DFT results

Formula	Space group	System	Method	Remark	Result	experimental value
alpha-AlF3 (01-12) slab with one surplus AlF3 formula unit on the surface	-	added Al atom (originally bonded to 5 F) carrying 1 THF, 1.92 nm² surface cell	r2SCAN+rVV10	a state may be metastable	Bader charge of the Al atom 2.63 e; total Bader charge on the ligands 0.06 e; Al atom outward displacement 0.28 Å; d_min(Al–surface) 1.78 Å; no. of Al-surface bonds left 3	-
amorphous In-Ga-Zn oxide (In:Ga:Zn = 1:1:4)	-	Ga atom (neighbours O at 1.80, 1.81, 1.83 and 1.84 Å; nearest metal Zn at 2.99 Å), defect-free, quenched sample 5	r2SCAN meta-GGA	not checked against measurements; a learned potential made the glass	Ga 1s binding energy shift without final-state effects, relative to the Ga average in the defect-free film -0.32 eV	-
AlN with dual cation substitution by Zn (12.5%) and Ge (12.5%) in the layered-hexagonal (h-BN-type) phase, layers held planar	-	fully relaxed, single Al36Zn6Ge6N48 SQS	r2SCAN+rVV10	not checked against measurements	relative energy with respect to the wurtzite phase 297.9 meV per formula unit	-
AlClF2_ads → AlF2_ads + Cl_ads on aluminum-terminated NiAl(100)	-	-	r2SCAN+rVV10//rev-vdW-DF2	the same calculation in rev-vdW-DF2 missed its lab check	E_a from the adsorbed reactant 0.45 eV; E_TS − E(gas-phase reactant) -2.64 eV	-
otherwise adsorbate-free AlN(10-10) surface	-	reaction NH2* + H* → NH* + H2(g) (elimination from an adsorbed fragment; the group's H leaves with the other site's H) at two bonded surface atoms (Al-NH2 and N-H), 1.23 nm² surface cell	HSE06-D3(BJ)//r2SCAN+rVV10	not checked against measurements; the initial surface has a lower form; the surface rearranged as it relaxed	E_rxn to the isolated products, best site sampled 3.99 eV	-
non-crystalline In-Ga oxide of metal composition In:Ga = 2:1	-	O atom (bonded to 2 In and 1 Ga; 3.87 Å from the defect) at an O vacancy (charge +2; the missing O was bonded to 3 In and 1 Ga; nearest metals In at 2.3 Å, Ga at 2.4 Å, In at 2.5 Å, In at 3.2 Å and Ga at 3.5 Å)	r2SCAN meta-GGA	such values missed their lab check; a learned potential made the glass	¹⁷O NMR quadrupolar coupling parameter C_Q 4.94 MHz; EFG asymmetry parameter η 0.47	-
titanium disilicide	Fddd	one added atom of antimony, kick-out configuration on an Si site	r2SCAN meta-GGA	-	Bader charge on Sb -0.55 e; local magnetic moment on Sb 0 μB; relaxation volume ΔV_rel 26.9 Å³; minimum Sb-Ti distance 2.65 Å; minimum Sb-Si distance 2.67 Å	-
aqueous oxidation of the Ge-Si bond of GeH2-Si on an edge of a ten-atom cage cut from silicon and capped with H, as on a (100) face, with Si elsewhere (a cluster model of SiGe) by peracetic acid	-	3 additional explicit water molecules, 1 M etchant, stepwise oxidation	LC-ωPBE-D3(BJ)/SMD//B3LYP-D4	this method missed its lab check; ωB97M-V's barriers for Ge and SiGe are far above those from measured etch rates	ΔG‡ at 25 °C (maximum rise in G from the reactants or any prior minimum) 131.7 kJ/mol; log10 of the reaction rate per bond in 1/s from the Eyring equation at 25 °C with 1 M etchant -10.3	-
shorted FeCAP made of (001)-oriented Pca21 HfO2 and Mo(110) electrodes	-	8 cation planes thick, bcc Mo strained to fit the film, abrupt single-domain model, polarization counted from cubic fluorite, with 1/2 O removed and 1/2 N added for each outermost cation at its top interface, at the bottom electrode	LDA on r2SCAN+rVV10 geometries	the same calculation in r2SCAN+rVV10 missed its lab check; includes any change in the interface's bonding	ferroelectric modulation of the electron barrier height (polarisation away from minus towards the electrode) -0.52 eV	-
Al2O3 on InP(001) (In-term.)	-	O atom (bonded to 1 P at 1.54 Å and 1 Al at 1.79 Å with an angle of 119°; bonded to the added P; 0.7 Å into the amorphous Al2O3 from the interface) at P on In's site (charge +2; 0.4 Å into the InP from the interface) in a stack	r2SCAN ΔSCF on HSE06 geometries	atoms' shifts narrowly missed their lab check; one small model of the interface; includes a wider rearrangement of the stack; atoms move off their sites	XPS binding-energy shift of O 1s from the same atom's defect-free value 2.41 eV	-
P42/mnm phase of SnO2 containing 1.7×10²¹ selenium atoms per cm³ in place of 3.12% of its oxygen atoms	-	neutral dopant array, unrelaxed cell (undoped r2SCAN lattice), site symmetry m, SOC off	LAK on r2SCAN geometries	not checked against measurements; another form is close in energy, and other methods may prefer it; other states lie between the host-like edges	energy separation of filled and empty bands in the doped crystal at the calculated k-points 1.730 eV	-
B4 zinc oxide	-	substitutional Fe impurity at the Zn site, overall spin moment 5 μB when the defect charge is +1, 4 μB when it is 0	DD-r2SCAN	-	(+/0) donor level above the valence band 3.04 eV; (+/0) donor level below the conduction band 0.31 eV	ZnO (P63mc): defect level below the conduction band 0.2 eV (for Fe, donor, Fe on Zn site, E2 level, apparent energy lowered by electric field, DLTS), defect level below the conduction band 1.4 eV (single crystal, for Fe, deep donor, Fe3+ to conduction band, optical ionisation threshold)